Formula	Symmetry	Method	Result	expt.
IrZnGe	P4/nmm, No. 129	r2SCAN	ε2^inter(0.5 eV) 2.5; ε2^inter(0.75 eV) 2.7; ε2^inter(1 eV) 3.3; ε2^inter(1.25 eV) 5.7; ε2^inter(1.5 eV) 11; ε2^inter(2 eV) 13	-
CaPt2	P63/mmc, No. 194	r2SCAN	real part of the relative permittivity at 633 nm -5.4; optical dielectric constant (imaginary part, 633 nm) 20	-
KCaHF2	P4/mmm, No. 123	r2SCAN	formation energy -2.6 eV per atom	-
Ag2SO3	P21/c, No. 14	GW (G0W0 from r²SCAN)	theoretical Eg (direct) 3.91 eV; quasiparticle renormalization factor Z at the VBM 0.77; QP renormalization factor Z_CBM 0.80; theoretical band gap with SOC 3.86 eV; theoretical lowest direct energy gap with spin–orbit effects 3.90 eV	optical gap = 3.31 eV (powder, UV-vis diffuse reflectance)
MgGaAl14	Amm2	r2SCAN	Ga 4s orbital occupancy per atom 1.2; Ga 4s-band center vs. EF (occupied states) -5.87 eV; Ga 4p orbital occupancy per atom 2.3; Ga 4p-band center vs. EF (occupied states) -4.13 eV; Al 3p orbital occupancy per atom 2.1; Al 3p-band center vs. EF (occupied states) -4.47 eV	-
RbMnO4	Pnma, No. 62	r2SCAN	Bader volume averaged over Rb sites 24.9 Å³; Bader volume averaged over Mn sites 7.1 Å³; Bader volume averaged over O sites 17.6 Å³	-
ScPd5B	P4/mmm, No. 123	r2SCAN	real part of the relative permittivity at 633 nm 9.9; optical dielectric constant (imaginary part, 633 nm) 19	-
hexagonal BaVS3	-	r2SCAN	density ρ 4.21 g/cm3	density = 4.28 g/cm³ (hexagonal, X-ray diffraction)